Computed values

compound & space group & case & functional & result \\
\hline
Zn19SnTe20 & P-4, no. 81 & no spin & r²SCAN+rVV10 & crystal density 5.62 g/cc; E_coh per atom 2.60 eV atom⁻¹ \\
ScHfRe3Al & P-3m1, no. 164 & - & r2SCAN meta-GGA & ΔEf -0.5 eV atom⁻¹ \\